First-principles data

ZnSn2O5 (Cmcm) / LAK (remark: doubtful) / hole effective mass (harmonic mean over directions): 1.255 m_0
SiGe5N8 (Pm) / DFT (PBEsol) (remark: doubtful) / hole effective mass (harmonic mean over directions): 6.668 m_0
hexagonal cadmium(II) sulfide / r2SCAN+D3(BJ) / hole effective mass (harmonic mean over directions): 0.402 m_0; vs experiment: hole mass 0.8 m_e (wurtzite)
Mg4SSeTe2 (Pm), at 1.5 GPa / DFT (PBE) (remark: doubtful) / hole effective mass (harmonic mean over directions): 0.626 m_0
ZrSi$_{3}$C$_{4}$ (P3m1) / DFT (PBE) / hole effective mass (harmonic mean over directions): 0.459 m_0
litharge (lead monoxide) / rev-vdW-DF2 (remark: doubtful) / hole effective mass (harmonic mean over directions): 2.500 m_0
LiBiSn$_{2}$O$_{6}$ (R3) / DFT (PBEsol) / hole effective mass (harmonic mean over directions): 1.666 m_0
LiInO$_{2}$ (lithium indate) (P6$_{3}$/mmc) / DFT (PBEsol) (remark: doubtful) / hole effective mass (harmonic mean over directions): 1.772 m_0
MgCdAl$_{4}$O$_{8}$ (F$\bar{4}$3m) / rSCAN (remark: doubtful) / hole effective mass (harmonic mean over directions): 1.107 m_0
Zn$_{4}$S$_{3}$Te (Cm) / r2SCAN meta-GGA (remark: doubtful) / hole effective mass (harmonic mean over directions): 0.374 m_0
In$_{2}$Te$_{5}$ (diindium pentatelluride) (I4/m) / DFT (PBE) / hole effective mass (harmonic mean over directions): 0.456 m_0
BiSbSe$_{3}$, free-standing 2D crystal / PBE+D3 / hole effective mass (harmonic mean over directions): 0.582 m_0
GaN$_{5}$O$_{14}$ (I$\bar{4}$), at 3 gigapascals / rev-vdW-DF2 (remark: doubtful) / hole effective mass (harmonic mean over directions): 7.325 m_0
Sr2ScNbO6 (Amm2), +3% biaxial strain in the (010) plane / WC (remark: doubtful) / hole effective mass (harmonic mean over directions): 1.473 m_0
MoSSe, sheet, +1.6% uniaxial strain in its plane, at right angles to a shortest lattice vector, other dimensions held / GFN1-xTB (tight binding) / hole effective mass (harmonic mean over directions): 1.356 m_0 / strain energy: 1.991 meV per atom / σ$_{2D}$ (uniaxial, tensile positive): 1.225 N/m
MgZn$_{7}$O$_{8}$ (Cm) / PBE+D3(BJ) / hole effective mass (harmonic mean over directions): 0.602 m_0
KNbO3 (Pm-3m) / WC (remark: doubtful) / hole effective mass (harmonic mean over directions): 1.418 m_0
HfZr$_{3}$O$_{8}$ (Amm2), -1.5% equibiaxial strain in (001), other strain components zero / DFT (PBE) (remark: doubtful) / hole effective mass (harmonic mean over directions): 1.245 m_0
PbHgSeTe (P6$_{3}$mc) / r2SCAN+D3(BJ) / hole effective mass (harmonic mean over directions): 0.543 m_0
ScGaMgO$_{4}$ (R3m), (10$\bar{1}$0) in-plane biaxial strain of +4.5% / DFT (PBE) (remark: doubtful) / hole effective mass (harmonic mean over directions): 1.298 m_0
In$_{3}$GaSe$_{4}$ (P3m1), under uniaxial strain of +1% in the [0001] direction / r2SCAN+D3(BJ) / hole effective mass (harmonic mean over directions): 0.233 m_0
YGe2SbTe5 (P3m1), at 2 GPa / DFT (PBE) / hole effective mass (harmonic mean over directions): 0.105 m_0
LaLuY$_{2}$O$_{6}$ (Pm), under uniaxial strain of -1% in the [010] direction / WC / hole effective mass (harmonic mean over directions): 1.047 m_0
cubic perovskite caesium cadmium fluoride, under uniaxial strain of +1.2% in the [001] direction / PBE+D3 (remark: doubtful) / hole effective mass (harmonic mean over directions): 1.134 m_0
InS (P63mc) / DFT-LDA / hole effective mass (harmonic mean over directions): 0.191 m_0
Mo$_{4}$SSe$_{7}$ (Pm) / rev-vdW-DF2 / hole effective mass (harmonic mean over directions): 0.978 m_0
HfTiO$_{4}$ (hafnium titanate) (I$\bar{4}$m2) / SCAN / hole effective mass (harmonic mean over directions): 2.463 m_0
ZnCO$_{3}$ (zinc(II) carbonate) (R$\bar{3}$c), fixed CdCO$_{3}$ cell / DFT (PBE) (remark: doubtful) / hole effective mass (harmonic mean over directions): 2.350 m_0
Sr2HfTiO6 (I4/m) / DFT (PBEsol) (remark: doubtful) / hole effective mass (harmonic mean over directions): 1.843 m_0
CdHgS2 (Cm), +1% uniaxial strain along [100], other dimensions held / r2SCAN meta-GGA / hole effective mass (harmonic mean over directions): 0.217 m_0 / strain energy: 0.517 meV per atom / uniaxial stress (tension positive): 0.833 GPa
YGaAl2N4 (C2/m), +0.5% uniaxial strain along [100] / r2SCAN meta-GGA (remark: doubtful) / hole effective mass (harmonic mean over directions): 0.489 m_0
MgCu$_{2}$SnS$_{4}$ (I$\bar{4}$) / GLLB-SC / hole effective mass (harmonic mean over directions): 0.447 m_0